## wurtzite GaN, Be(Ga)-B(Ga) complex, total spin moment of 1 μB in the 0 charge state and 0 μB in the -1 charge state
HISS results
remark: the pair isn't bound at some charges; from an extrapolated curve; such barriers missed their lab check, and real ones can be far lower
nonradiative electron capture barrier in the Marcus approximation, charge state 0 before capture: 0.35 eV
Eb,p (classical, CC diagram, q = -1 before capture): 0.00 eV
hole capture barrier from Marcus theory (initial charge state -1): 0.01 eV

## w-AlN, As(Al), total spin moment of 0 μB in the +2 charge state and 1 μB in the +1 charge state
DD-r²SCAN results
remark: one charge is never the lowest (negative U); such barriers missed their lab check, and real ones can be far lower
nonradiative electron capture barrier in the Marcus approximation, charge state +2 before capture: 0.12 eV
Eb,p (classical, CC diagram, q = +1 before capture): 0.95 eV
hole capture barrier from Marcus theory (initial charge state +1): 0.93 eV

## bixbyite In2O3 (Ia-3), interstitial N, net spin 0 μB at charge +3 and 1 μB at charge +2
hybrid DFT (HSE06) results
remark: the host also self-traps holes; from an extrapolated curve; such barriers missed their lab check, and real ones can be far lower
hole capture barrier from Marcus theory (initial charge state +2): 0.04 eV

## zinc-blende GaP (F-43m), vacancy of Ga, net spin 3 μB at charge 0 and 2 μB at charge -1
HISS results
remark: the spin is unsure; the carrier changes its orbital on the way; such barriers missed their lab check, and real ones can be far lower
nonradiative electron capture barrier in the Marcus approximation, charge state 0 before capture: 1.66 eV
hole capture barrier from Marcus theory (initial charge state -1): 0.12 eV